Calculated properties

NaTlAg₂Te₂ (space group P3̄m1, #164) by r2SCAN -> CBM effective mass 0.09 m0
Lu₃NbO₇ (space group Cmcm, #63) by r2SCAN (remark: doubtful) -> CBM effective mass 2.20 m0
GaAl₅As₅Sb (space group P3m1, #156) by SCAN -> CBM effective mass 0.10 m0
ordered ZnTe₀.₂₅Se₀.₇₅ (space group P4̄3m, #215) by r2SCAN+D3(BJ)-ATM -> CBM effective mass 0.13 m0
Al₅BiAs₂Se₃ (space group Pmm2, #25) by r2SCAN -> CBM effective mass 0.36 m0
GaAlB2N4 (space group Amm2) by r2SCAN (remark: doubtful) -> CBM effective mass 0.49 m0
Ca3Hf2ZrN6 (space group C2/m) by r2SCAN (remark: doubtful) -> CBM effective mass 0.30 m0
Al₃BN₂P₂ (space group P4̄m2, #115) by WC (remark: doubtful: the gap is so narrow that the bands may be inverted) -> CBM effective mass 0.37 m0
MoCdInF₆ (space group P312, #149) by r2SCAN -> CBM effective mass 0.67 m0
Th4N4Cl3F (space group Cm) by r2SCAN+SOC (remark: doubtful) -> CBM effective mass 1.11 m0
Ba6ZrTe3Se5 (space group Fmm2) by LDA -> CBM effective mass 0.62 m0
GaAl2As3 (space group C222) by LDA (remark: doubtful) -> CBM effective mass 0.14 m0
BiSb₃S₄Se₂ (space group Cm, #8) by optPBE-vdW -> CBM effective mass 0.21 m0
Pb4ZnS4Se (space group R3m) by PBEsol -> CBM effective mass 0.77 m0
CaThI₆ (space group C2/m, #12) by r2SCAN+D4 -> CBM effective mass 1.12 m0
LuAl₂N₃ (space group Imm2, #44) by HSE06 -> CBM effective mass 0.47 m0
CuScTe2 (space group I-42d) by PBEsol -> CBM effective mass 1.52 m0
LiTiPdGa (space group F4̄3m, #216) by AM05 -> CBM effective mass 2.42 m0
AuAlS₂ (space group P3m1, #156) by r2SCAN+D4 (remark: doubtful) -> CBM effective mass 0.20 m0
SrIn2P2 (space group R-3m) by r2SCAN -> CBM effective mass 0.10 m0
MgCdSnS3 (space group P3m1) by r2SCAN -> CBM effective mass 0.29 m0
ZnTl₂Cl₂ (space group I4/mmm, #139) by r2SCAN -> CBM effective mass 0.37 m0
SrSeF₆ (space group C2/m, #12) by SG4 (remark: doubtful) -> CBM effective mass 1.34 m0
Na2InAlSe4 (space group I-4) by TASK -> CBM effective mass 0.51 m0
Cu₃PO₄ (space group P3̄m1, #164) by SG4 -> CBM effective mass 0.81 m0
YScIn₂N₄ (space group R3̄m, #166) by r2SCAN (remark: doubtful) -> CBM effective mass 0.22 m0
SrCaNCl (space group R3m, #160) by r2SCAN+D4 -> CBM effective mass 0.56 m0
BaCaCdTe₃ (space group Cmcm, #63) by PBEsol -> CBM effective mass 0.44 m0
ordered Rb₀.₅Na₀.₅LiS (space group P4mm, #99) by PBEsol -> CBM effective mass 0.34 m0
SrLaYF8 (space group C2) by PBEsol (remark: doubtful: two programs disagree under PBEsol) -> CBM effective mass 4.12 m0
CuGa₃P₂Se₂ (space group P4̄m2, #115) by PBEsol -> CBM effective mass 0.07 m0
In₂ZnHfN₄ (space group Pm, #6) by LDA -> CBM effective mass 0.17 m0